1. KAs₂ in C2/m, Cs-on-K substitution, 1 out of 12: PBEsol substitution energy -0.01 eV
2. AuPtCa₂ in Amm2, La-on-Ca substitution (next to 4 Au and 3 Pt), 1 out of 12: SevenNet-0 (machine-learned potential) substitution energy -0.52 eV
3. stannite Cu2HgGeS4 in I-42m, V substituting for Hg, 1 in 5: MACE-MPA-0 (machine-learned potential) substitution energy -0.87 eV
4. MgPbSn2Te4 in P2/m, Sb substituting for Pb, 1 in 4: MACE-MPA-0 (machine-learned potential) substitution energy 0.70 eV
5. GaCoCr₄S₈ in F4̄3m, Bi-on-S substitution (next to 1 Co and 3 Cr), 1 out of 32: PBEsol substitution energy 2.27 eV
6. In₅MnLa in P4/mmm, Cd-on-In substitution (12-fold site), 1 out of 20: HSE06 (remark: doubtful: it includes the strain energy of another functional's geometry) substitution energy 0.10 eV
7. Ga₂Zn₃Mg in Immm, Ca-on-Mg substitution, 1 out of 6: PBEsol substitution energy -1.02 eV
8. TiZr₂HfSe₈ in P3m1, Cl-on-Se substitution (site 7 of 8), 1 out of 32: vdW-DF3-opt2 substitution energy -0.66 eV